Simulation summary

Crystal  Space group  System  measured  Functional  Result
ceria (cerium(IV) oxide)  -  (111) slab, 9.3 Å thin film  CeO2 (Fm-3m): mean surface energy 1.16 J/m² (surface enthalpy, anhydrous surface, averaged over facets, calorimetry on nanoparticles)  HSE06 hybrid DFT  γ_surf 0.79 J/m2
ordered Sn0.3Ge0.3Si0.4  Cm, No. 8  -  -  MS-B86bl  calculated largest energy gap near the Fermi level 0.317 eV; calculated E_LUMO − E_HOMO 0.317 eV
AlAg4Sc5  P4/mmm, No. 123  (110) slab, 7.2 Å thin film  -  HSE12  calculated VBM–CBM gap 0.00 eV
Tl2FrF7  Cmmm, No. 65  -  -  r2SCAN meta-GGA  unit cell dimension a 6.847 angstrom; lattice parameter b 11.73 angstrom; unit-cell edge length c 4.397 angstrom
Ge6Si5C  Pm, No. 6  substitutional Al on the Si site (site 2 of 5), 1 out of 10  -  HSE06 hybrid DFT  electronic DOS in a window of about ±0.4 eV centered on the Fermi energy 0.119 states/eV per atom
W3MoSe4Te4  P-6m2  neutral Se vacancy (next to 3 Mo), 48-atom cell, from the pure elements  -  r²SCAN+rVV10  formation energy 3.64 eV
ordered In0.25Ga0.75  I4/mmm, No. 139  -  -  DFT-LDA  electronic DOS in a window of about ±0.2 eV centered on the Fermi energy 0.377 states/eV per atom; ⟨v_F⟩ 14.90 10⁵ m/s
Ag4TeO5  I4/m, No. 87  -  -  SevenNet-0 (machine-learned potential)  volume 14.6 Å³ per atom